Computed values

Compound & Theory & Remark & Result \\
\hline
β-AlGaO$_{3}$/β-Al$_{0.25}$In$_{0.25}$Ga$_{1.5}$O$_{3}$ interface, strained to β-Al$_{0.5}$Ga$_{1.5}$O$_{3}$ (010) & a dielectric-dependent hybrid + spin-orbit coupling & - & conduction band offset of β-Al$_{0.25}$In$_{0.25}$Ga$_{1.5}$O$_{3}$ with respect to β-AlGaO$_{3}$ -1.173 eV; theoretical E$_{g}$(β-AlGaO$_{3}$) 6.261 eV; theoretical E$_{g}$(β-Al$_{0.25}$In$_{0.25}$Ga$_{1.5}$O$_{3}$) 5.059 eV \\
GaSb/In$_{0.1875}$Al$_{0.8125}$Sb interface, strained to In$_{0.4375}$Al$_{0.5625}$Sb (110) & HSE06 + spin-orbit coupling & a layer has next to no gap & conduction band offset of In$_{0.1875}$Al$_{0.8125}$Sb with respect to GaSb 0.869 eV; valence band offset of GaSb with respect to In$_{0.1875}$Al$_{0.8125}$Sb 0.423 eV; theoretical E$_{g}$(GaSb) -0.025 eV; theoretical E$_{g}$(In$_{0.1875}$Al$_{0.8125}$Sb) 1.267 eV \\